Stillinger-Weber (force field) run on Cd3HgSe2Te2 in P3m1 finished: lowest Γ-point phonon frequency excluding acoustic modes (imaginary reported as negative) = 34.14 cm⁻¹
DFT-PBE run on Sn3Si2GeO12 in P2, no. 3 finished: lowest Γ-point phonon frequency excluding acoustic modes (imaginary reported as negative) = 57.75 cm⁻¹
DFT-PBE run on SnGe2SiO8 in Pmmm, no. 47, +1.5% biaxial strain in the (001) plane, other dimensions held finished: lowest Γ-point phonon frequency excluding acoustic modes (imaginary reported as negative) = 105.5 cm⁻¹
SevenNet-0 (machine-learned potential) run on CdPb5Se6 in C2/m, no. 12 finished: lowest Γ-point phonon frequency excluding acoustic modes (imaginary reported as negative) = 31.24 cm⁻¹
Stillinger-Weber (force field) run on Hg5Se4Te in I-4m2, no. 119, +2% uniaxial strain along [001] finished: lowest Γ-point phonon frequency excluding acoustic modes (imaginary reported as negative) = 32.74 cm⁻¹
PET-OMat-S (machine-learned potential) run on La2RhZn in P4/mmm finished: lowest Γ-point phonon frequency excluding acoustic modes (imaginary reported as negative) = 45.59 cm⁻¹
PET-OMat-S (machine-learned potential) run on CuPt-ordered InGaAs2 in R3m finished: lowest Γ-point phonon frequency excluding acoustic modes (imaginary reported as negative) = 41.97 cm⁻¹
DFT-PBE run on GaCd2CuS4 in I-42m, no. 121, -3.6% biaxial strain in the (100) plane, other dimensions held finished: lowest Γ-point phonon frequency excluding acoustic modes (imaginary reported as negative) = 53.60 cm⁻¹
MACE-MPA-0 (machine-learned potential) run on Sb4Si3O12 in I-43d, no. 220 finished: lowest Γ-point phonon frequency excluding acoustic modes (imaginary reported as negative) = 71.27 cm⁻¹
PET-OMat-S (machine-learned potential) run on scandium orthoniobate in P-4m2, no. 115 finished: lowest Γ-point phonon frequency excluding acoustic modes (imaginary reported as negative) = -130.4 cm⁻¹
PET-OMat-S (machine-learned potential) run on HfBrCl in P4/nmm, no. 129 finished: lowest Γ-point phonon frequency excluding acoustic modes (imaginary reported as negative) = 96.05 cm⁻¹
DFT-PBEsol run on beta1-ZnPd, +1.6% uniaxial strain along [001], other dimensions held finished: lowest Γ-point phonon frequency excluding acoustic modes (imaginary reported as negative) = 169.6 cm⁻¹
DFT-PBEsol run on zinc-blende CdS in F-43m, -0.75% biaxial strain in the (110) plane finished: lowest Γ-point phonon frequency excluding acoustic modes (imaginary reported as negative) = 236.6 cm⁻¹
revPBE run on Zr2InRbO6 in I-42m, no. 121, at 6 GPa finished: lowest Γ-point phonon frequency excluding acoustic modes (imaginary reported as negative) = -139.0 cm⁻¹
Stillinger-Weber (force field) run on Zn2SeTe in P3m1, +2% uniaxial strain along [0001] finished: lowest Γ-point phonon frequency excluding acoustic modes (imaginary reported as negative) = 75.82 cm⁻¹
PET-OMat-S+D3(BJ) (machine-learned potential) run on InScN2 in R3m, no. 160 finished: lowest Γ-point phonon frequency excluding acoustic modes (imaginary reported as negative) = 103.0 cm⁻¹
GFN1-xTB (tight binding) run on 4H-Ge in P63/mmc, +3% biaxial strain in the (10-10) plane, other dimensions held finished: lowest Γ-point phonon frequency excluding acoustic modes (imaginary reported as negative) = 43.27 cm⁻¹
GFN1-xTB (tight binding) run on SnGe in P63mc, no. 186 finished: lowest Γ-point phonon frequency excluding acoustic modes (imaginary reported as negative) = 27.73 cm⁻¹
MACE-MPA-0 (machine-learned potential) run on YGaAl2O6 in R32 finished: lowest Γ-point phonon frequency excluding acoustic modes (imaginary reported as negative) = -170.6 cm⁻¹
PET-OMAD-S (machine-learned potential) run on PbSi3 in P-4m2, no. 115 finished: lowest Γ-point phonon frequency excluding acoustic modes (imaginary reported as negative) = 73.16 cm⁻¹
DFT (LDA) run on FeBr2, sheet finished: lowest Γ-point phonon frequency excluding acoustic modes (imaginary reported as negative) = 99.35 cm⁻¹
revPBE run on ZnPdMg2 in P4/mmm, no. 123, -0.5% uniaxial strain along [001] finished: lowest Γ-point phonon frequency excluding acoustic modes (imaginary reported as negative) = 82.50 cm⁻¹
PET-MAD-S 1.6 (machine-learned potential) run on ilmenite-type zinc metasilicate finished: lowest Γ-point phonon frequency excluding acoustic modes (imaginary reported as negative) = 149.7 cm⁻¹
DFT (LDA) run on anti-CdCl2-type Cs2O in R-3m, +1.2% biaxial strain in the (0001) plane finished: lowest Γ-point phonon frequency excluding acoustic modes (imaginary reported as negative) = 54.09 cm⁻¹
DFT-PBEsol run on CuRuNb2 in P4mm, no. 99 finished: lowest Γ-point phonon frequency excluding acoustic modes (imaginary reported as negative) = 147.9 cm⁻¹
DFT-PBEsol run on ScGaCu2O4 in P-3m1, no. 164, on the lattice of Cu2GaAlO4 finished: lowest Γ-point phonon frequency excluding acoustic modes (imaginary reported as negative) = 21.48 cm⁻¹, ε∞ (isotropic average) = 6.545
DFT-PBEsol run on CsLuC2O6 in C2/c finished: lowest Γ-point phonon frequency excluding acoustic modes (imaginary reported as negative) = 32.18 cm⁻¹, ε∞ (isotropic average) = 2.851, static refractive index n(0) averaged over directions = 1.688
DFT-PBEsol run on TiSiN2O in Cc, no. 9, +2.4% biaxial strain in the (001) plane finished: lowest Γ-point phonon frequency excluding acoustic modes (imaginary reported as negative) = 162.0 cm⁻¹
GFN1-xTB (tight binding) run on zinc-blende carborundum, +1.5% biaxial strain in the (001) plane, other dimensions held finished: lowest Γ-point phonon frequency excluding acoustic modes (imaginary reported as negative) = 654.7 cm⁻¹
rev-vdW-DF2 run on zinc-blende gallium(III) antimonide, -1.5% uniaxial strain along [111] finished: lowest Γ-point phonon frequency excluding acoustic modes (imaginary reported as negative) = 209.8 cm⁻¹
DFT-PBE run on LuTaO4 in P-4m2 finished: lowest Γ-point phonon frequency excluding acoustic modes (imaginary reported as negative) = -162.0 cm⁻¹
rigid-ion Morse (force field) run on wurtzite MgO in P63mc, +2.4% uniaxial strain along [0001] finished: lowest Γ-point phonon frequency excluding acoustic modes (imaginary reported as negative) = 148.2 cm⁻¹